Computed values

formula  case  method  remark  result
bare (110) face of molybdenum  reaction Mo(NMe2)4 → C8H23MoN4* + H* (by C-H scission; Mo(NMe2)4 = tetrakis(dimethylamido)molybdenum) at a full inhibitor layer of aniline (bound by aniline → C6H6N* + ½ H2; 2.6 per nm²), cell footprint 1.54 nm²  optB88-vdW//r2SCAN+rVV10  not checked against measurements; other bonds change too; the inhibitors move aside, over an unknown barrier  reaction energy before product desorption, relative to the separated reactants 0.09 eV
bare (0001) face of ruthenium  reaction C2H5S* → C2H4 + SH* at a full inhibitor layer of ethanethiol (bound by EtSH → C2H5S* + ½ H2; 6.3 per nm²), cell footprint 1.57 nm²  r2SCAN+rVV10  this method missed its lab check on layers' densities and losses  reaction energy with products adsorbed 1.20 eV; reaction energy including product desorption 1.49 eV; desorption energy E_des of the gas-phase product 0.29 eV